Computed values

Task: estimate the r2SCAN+rVV10 result for Cs2FeGaS4 (space group C2).
Answer: electron effective mass m_e* at 14° to [10−1] 15 m_e and electron effective mass along b 46 m_e

Q: What does DFT (r2SCAN) give for CoNiSb6 (space group C2/m)?
A: The N_3d(E_F) of Co in states/(eV·Co atom) is 0.72, the N_3d(E_F) of Ni in states/(eV·Ni atom) is 0.61, the N_5s(E_F) of Sb in states/(eV·Sb atom) is 0.071 and the N_5p(E_F) of Sb in states/(eV·Sb atom) is 0.22.

Q: What does DFT (r2SCAN) give for Sc2V4Ge3C3 (space group C2/c)?
A: The magnetic moment per atom is 0.00 μB/atom.

Task: estimate the r2SCAN+rVV10 result for Ba3AlAs3 (space group Cmce).
Answer: effective mass of electrons 0.71 m_e

Task: estimate the DFT (r2SCAN) result for Ag2Au7Ge2 (space group Immm).
Answer: volume 18.1 A^3/atom

Task: estimate the DFT (r2SCAN) result for Hf2AuP (space group R-3m).
Answer: ΔE_f -0.91 eV atom⁻¹

Q: What does DFT (r2SCAN) give for BaMgGa (space group P-62m)?
A: The maximum ρλ over the transport axes is 80.2 ×10⁻¹⁶ Ω m².

Q: What does r2SCAN+rVV10 give for C25H28N2O12S2 (space group P1)?
A: The effective mass of holes at 3° to the a-axis is 3.9 m_e and the m_h* (13° from b) is 15 m_e.

Task: estimate the DFT (r2SCAN) result for HfZrTiPd4As4 (space group Pm).
Answer: magnitude of the Zr quadrupole coupling constant 19.5 MHz, position of the highest-frequency peak in the zirconium NQR spectrum 5.32 MHz, main component V_zz of the EFG tensor at Ti -1.98 ×10²¹ V/m², titanium electric field gradient (EFG) asymmetry parameter 0.28, magnitude of the Ti quadrupole coupling constant 11.8 MHz and position of the highest-frequency peak in the titanium NQR spectrum 2.51 MHz

Task: estimate the DFT (r2SCAN) result for YAcBi2O6 (space group R3).
Answer: VB1–VB2 splitting 0.11 eV

Q: What does DFT (r2SCAN) give for Ti2Nb2Mo3 (space group C2/m)?
A: The 46 component of the elastic stiffness tensor in Voigt notation is -23.6 GPa.

Task: estimate the DFT (r2SCAN) result for Mg4Au5Ge (space group P4/mmm).
Answer: average Bader volume per Mg atom 5.7 Å3, average Bader volume per Au atom 27.4 Å3 and average Bader volume per Ge atom 16.4 Å3

Task: estimate the DFT (r2SCAN) result for CeRu4B4 (space group I4_1/acd).
Answer: average Bader charge of Ce 1.60 e, average Bader charge of Ru -0.15 e and average Bader charge of B -0.25 e

Task: estimate the DFT (r2SCAN) result for the 119Sn Mössbauer resonance in La10Sn3Bi3 (space group P-62m).
Answer: Sn isomer shift δ (vs. CaSnO3 or SnO2) 1.87 mm/s, ΔE_Q(Sn) -0.64 mm/s, main component V_zz of the EFG tensor at Sn 7.21 ×10²¹ V/m² and tin electric field gradient (EFG) asymmetry parameter 0.69

Task: estimate the DFT (r2SCAN) result for HfRhIrIn (space group F-43m).
Answer: magnetic moment per atom 0.10 μB/atom

Task: estimate the DFT (r2SCAN) result for Tl4CaCdO8 (space group R3m).
Answer: ratio of absorption cross-section to particle volume for a small sphere suspended in water at wavelengths of 400 to 700 nm 10 μm²/μm³ and ratio of absorption cross-section to particle volume for a small sphere suspended in water at wavelengths of 700 to 1350 nm 3.0 μm²/μm³